Calculations on a freestanding HfO2 membrane with (001) faces and 3 cation layers, derived from the polar oIII polymorph (Pca2_1) (polar axis along c, 2 H2O adsorbed on each surface and 1 H⁺ transferred from the positive to the negative surface per 26 Å² cell) with r2SCAN+rVV10 (remark: not checked against measurements; sensitive to the arrangement of H) yield a ΔE_vac (P+ surface minus P− surface) of 0.48 eV and a ΔIP vs. bare film (bulk VBM reference, mean of both surfaces) of -1.78 eV.